First-principles data

Q: What does DFT (PBE) give for tetragonal NaBi (P4/mmm)?
A: The lattice parameter a is 3.443 Å, the cell parameter along the c axis is 4.910 Å, the ρ is 6.619 g/cm³ and the average nearest-neighbor distance is 3.443 Å.
In the lab, it shows a = 4.9 Å (L1_0, face-centred tetragonal cell) and a density of 6.65 g/cm³ (X-ray).

Task: estimate the PBE+U result for K3VO3F2 (Fmm2).
Answer: lattice parameter a 10.62 Å, unit-cell edge length b 11.88 Å and cell parameter along the c axis 10.43 Å